formula & case & functional & remark & mean reaction energy per molecule [eV] & reaction energy of putting back the most weakly held molecule [eV] \\
\hline
OH-terminated amorphous Al2O3 (7.2 OH nm⁻²) & full inhibitor layer of benzoic acid (bound by PhCOOH + OH* → C7H5O2* + H2O), 1.11 nm² cell, 4.5 molecules per nm² & optB88-vdW//r²SCAN+rVV10 & r2SCAN+rVV10 missed its lab check on layers' densities and losses; one patch of a glass that a learned potential made; the slab has a lower form & -0.78 & -0.79 \\
amorphous TiO2 with 4.1 OH per nm² & full inhibitor layer of butylphosphonic acid (bound by BuPO3H2 + OH* → PC4H10O3* + H2O), 1.46 nm² cell, 3.4 molecules per nm² & r²SCAN+rVV10 & this method missed its lab check on layers' densities and losses; one patch of a glass that a learned potential made & -1.29 & -1.02 \\
clean Mo(110) & full inhibitor layer of FC6H4NH2 (bound by FC6H4NH2 → C6H5NF* + ½ H2), 1.54 nm² cell, 2.6 molecules per nm² & r²SCAN+rVV10 & this method missed its lab check on layers' densities and losses; the full layer is bonded otherwise than a lone molecule & -2.74 & -2.01 \\
OH-terminated amorphous SiO2 (4.1 OH nm⁻²) & full inhibitor layer of imidazole (bound by imidazole → imidazole*), 1.45 nm² cell, 4.8 molecules per nm² & rev-vdW-DF2//r²SCAN+rVV10 & r2SCAN+rVV10 missed its lab check on layers' densities and losses; one patch of a glass that a learned potential made; the slab has a lower form; this layer may not form & -0.94 & -0.73 \\
W native oxide, modeled as a-WO3 with 4.1 OH/nm² & full inhibitor layer of butanethiol (bound by BuSH + OH* → C4H9S* + H2O), 1.46 nm² cell, 4.1 molecules per nm² & rev-vdW-DF2//r²SCAN+rVV10 & r2SCAN+rVV10 missed its lab check on layers' densities and losses; one patch of a glass that a learned potential made; the full layer is unfavourable at 200 °C and 100 Pa; this layer may not form & 0.13 & 0.29 \\
amorphous Si3N4, surface groups: 4.3 NH2/nm² + 4.3 NH/nm² & full inhibitor layer of benzoic acid (bound by PhCOOH + NH2* → C7H5O2* + NH3), 1.16 nm² cell, 4.3 molecules per nm² & HSE06-D3(BJ)//r²SCAN+rVV10 & r2SCAN+rVV10 missed its lab check on layers' densities and losses; one patch of a glass that a learned potential made; the slab has a lower form & -0.79 & -0.57 \\
TiN (100), bare & full inhibitor layer of acetic acid (bound by AcOH → C2H3O2* + ½ H2), 1.78 nm² cell, 5.6 molecules per nm² & optB88-vdW//r²SCAN+rVV10 & r2SCAN+rVV10 missed its lab check on layers' densities and losses & -2.47 & -2.49 \\
Si(100)-(2×1) surface with one OH and one H per dimer and all OH groups aligned on one side of the row & full inhibitor layer of (dimethylamino)trimethylsilane (bound by SiMe3(NMe2) + H* → SiC3H9* + C2H7N), 1.18 nm² cell, 3.4 molecules per nm² & ωB97M-V//r²SCAN+rVV10 & r2SCAN+rVV10 missed its lab check on layers' densities and losses & -0.99 & -1.07 \\
bare W(110) & full inhibitor layer of tris(dimethylamino)(methyl)silane (bound by SiMe(NMe2)3 → SiC5H15N2* + C2H6N*), 1.48 nm² cell, 1.3 molecules per nm² & rev-vdW-DF2//r²SCAN+rVV10 & r2SCAN+rVV10 missed its lab check on layers' densities and losses & -2.88 & -2.26 \\
clean Ru(0001) & full inhibitor layer of hexanethiol (bound by HexSH → C6H13S* + ½ H2), 1.57 nm² cell, 5.7 molecules per nm² & rev-vdW-DF2//r²SCAN+rVV10 & r2SCAN+rVV10 missed its lab check on layers' densities and losses & -2.39 & -2.22 \\
hydroxylated monoclinic ZrO2(-111), with 4.5 bridging OH per nm² & full inhibitor layer of acetylacetone (enol) (bound by Hacac + OH* → C5H7O2* + H2O), 1.33 nm² cell, 3.0 molecules per nm² & rev-vdW-DF2//r²SCAN+rVV10 & r2SCAN+rVV10 missed its lab check on layers' densities and losses & -0.68 & -0.41 \\
OH-terminated amorphous HfO2 (6.7 OH nm⁻²) & full inhibitor layer of trichloro(propyl)silane (bound by Si(nPr)Cl3 + H* → SiC3H7Cl2* + HCl), 1.19 nm² cell, 2.5 molecules per nm² & r²SCAN+rVV10 & this method missed its lab check on layers' densities and losses; one patch of a glass that a learned potential made & -0.78 & -0.56 \\